r2SCAN+rVV10 gives trigonal Y$_{3}$CrO$_{4}$Se$_{2}$ [#164] a density of 5.44 g/cm³ and a cohesive energy of 6.35 eV/atom.
DFT (r2SCAN) gives orthorhombic Cs$_{4}$Cu$_{4}$Fe$_{3}$S$_{8}$ [#23] a density of 4.58 g/cm³, an energy above competing phases of 8 meV/atom and a cohesive energy of 3.82 eV/atom.
DFT (r2SCAN) gives triclinic Fe$_{4}$Mo$_{2}$O$_{13}$ [#2] a density of 4.18 g/cm³ and a cohesive energy of 5.23 eV/atom.
DFT (r2SCAN) gives Cs2NaAsO4 [P21/m, monoclinic] a density of 4.60 g/cm³, an energy above competing phases of -24 meV/atom and a cohesive energy of 3.97 eV/atom.
DFT (r2SCAN) predicts that tetragonal TiCuSiH [#129] has a density of 5.53 g/cm³, an energy above competing phases of 16 meV/atom, a cohesive energy of 4.31 eV/atom and a states at Fermi level of 0.19 per eV per atom.
r2SCAN+rVV10 predicts that triclinic Tl$_{6}$Au$_{5}$Te$_{6}$ [#2] has a density of 9.55 g/cm³, a cohesive energy of 3.03 eV/atom and a states at Fermi level of 0.255 per eV per atom.
r2SCAN+rVV10 predicts that cubic Cs$_{2}$NiSnCl$_{6}$ [#225] has a density of 3.94 g/cm³ and a cohesive energy of 3.46 eV/atom.
DFT (r2SCAN) predicts that hexagonal TiPtSi [#189] has a density of 10.13 g/cm³, an energy above competing phases of 45 meV/atom, a cohesive energy of 6.03 eV/atom and a states at Fermi level of 0.43 per eV per atom.
DFT-PBE predicts that Fe2AlO4 spinel [Fd-3m] has a density of 4.63 g/cm³, an energy above competing phases of 110 meV/atom, a cohesive energy of 5.42 eV/atom and a states at Fermi level of 0.46 per eV per atom.
r2SCAN+rVV10 gives orthorhombic ordered GeSe$_{0.5}$S$_{0.5}$ [#26] a density of 4.79 g/cm³, an energy above competing phases of 31 meV/atom and a cohesive energy of 3.72 eV/atom.
DFT (r2SCAN) predicts that LuGaO2 [P63/mmc] has a density of 7.78 g/cm³, an energy above competing phases of 470 meV/atom and a cohesive energy of 5.60 eV/atom.
In the lab, CaFe2O4 (Pnma) shows a density of 4.68 g/cm³. r2SCAN+U gives CaFe2O4 [P-1] a density of 4.20 g/cm³.
DFT-PBEsol gives tetragonal Mn$_{9}$Be$_{5}$Si$_{13}$ [#107] a density of 5.33 g/cm³ and a states at Fermi level of 0.29 per eV per atom.
r2SCAN+rVV10 gives CaBeF4 [I41/amd] a density of 2.92 g/cm³ and a cohesive energy of 5.55 eV/atom.
r2SCAN+rVV10 predicts that orthorhombic Hf$_{3}$NiN [#63] has a density of 13.18 g/cm³, an energy above competing phases of -42 meV/atom, a cohesive energy of 7.07 eV/atom and a states at Fermi level of 0.41 per eV per atom.
DFT (r2SCAN) gives tetragonal Zr$_{2}$Ti$_{2}$SbAs [#107] a density of 6.87 g/cm³, an energy above competing phases of 20 meV/atom, a cohesive energy of 5.25 eV/atom and a states at Fermi level of 0.52 per eV per atom.